Hf5P4 [I4/m, No. 87] by DFT-HSE06 => calculated band gap Eg 0.00 eV